DFT results

With RPBE//r²SCAN+rVV10, we obtain for the reaction O-H* + SiH3(NSi2H6) → O-SiH2(NSi2H6)* + H2 (first ligand exchange) on OH-terminated α-cristobalite SiO2(101) with 4.9 OH nm⁻² as single silanols (in-plane supercell area of 1.63 nm²) (remark: not checked against measurements; includes a rearrangement after desorption) a desorption energy E_des of the gaseous product of -0.19 eV.
With r²SCAN+rVV10, we obtain for the reaction H* + H* → H2(g) (recombinative desorption) at neighbouring atoms of two dimers in one row (Si-H and Ge-H) on otherwise clean Si0.5Ge0.5(001)-(2×1) strained to the Si lattice constant (−2.0%) (A = 2.36 nm² per surface cell) (remark: not checked against measurements; includes a rearrangement after desorption; one random arrangement of the alloy) an E_des of the gaseous product of -0.22 eV.
Calculations on the etch step (*N)2SiF2 + HF(g) + H2O(g) → (*N)SiF3 + *NH + H2O(g) (HF breaking the Si-N back bond, with H2O as the proton's relay; once the site has reacted with 1 HF) on amorphous Si3N4 with 4.3 F and 4.3 NH per nm² (at the Si that starts bonded to F at 1.58, F at 1.58, N at 1.72 and N at 1.74 Å, whose 1.72 Å bond breaks, 1.16 nm² cell) with r²SCAN+rVV10 (remark: not checked against measurements; a better way to the gas may need less; its edge-sharing tetrahedra may be unusually reactive; one patch of a glass that a learned potential made; one site of one small amorphous model; the surface is metastable, as it has a lower form) yield a desorption energy of the gas-phase product of 0.51 eV.
Calculations on the reaction SnH2* → Sn* + H2(g) (elimination from an adsorbed fragment; the group's H leaves with one of its own H atoms) bridging neighbouring atoms of two dimers in one row (Si and Si) on otherwise H-covered Si(001)-2×1 (2.36 nm² cell) with HSE06-D3(BJ)//r²SCAN+rVV10 (remark: not checked against measurements; includes a rearrangement after desorption) yield a desorption energy E_des of the gaseous product of -0.26 eV.